Computed values

Crystal  Space group  Functional  Electron mean free path–resistivity product λρ_0 [10⁻¹⁶ Ω m²]  Resistivity–mean free path product along the most favorable axis [10⁻¹⁶ Ω m²]  Resistivity × electron MFP, worst axis [10⁻¹⁶ Ω m²]  Majority-minus-minority spin polarisation of the current [%]
V2Mo2C3  C2/m  r²SCAN  11.4  7.6  16.3  0.00
YMgIn  P6̄2m  r²SCAN  83.6  47.9  133.3  0.00
cubic SrVO3  Pm-3m  r²SCAN  19.0  19.0  19.0  100
Ta₃AlC  Cmcm  r²SCAN  18.7  14.5  40.2  0.00